Computed values

Formula & System & Functional & Remark & ΔE_TS vs. DB⁰ + H2O(g) [eV] \\
\hline
a Si dangling bond (backed by one Ge, one O and one Si) near the interface of HfO2/SiO2 on Si0.75Ge0.25(001) strained to Si & 0.6 Å into the Si0.75Ge0.25 from interface 1, the upper (001) face of Si0.75Ge0.25 against SiO2, total charge 0, reaction: Si• + H2O → Si-OH + H & r2SCAN & one path at one site in one model; the released atom ends up bonded, not free; an end point may not be fully relaxed; not checked against measurements & 0.24 \\
dangling bond on a Ge atom back-bonded to three O atoms near the interface between nitrided GeO2 and Ge(001) & 5.1 Å into the amorphous GeO2 from interface 1, total charge 0, reaction: Ge• + H2O → Ge-OH + H & HSE06 & one path at one site in one model; the released atom ends up bonded, not free; an end point may not be fully relaxed; more than one step, with one saddle converged; not checked against measurements & 1.56 \\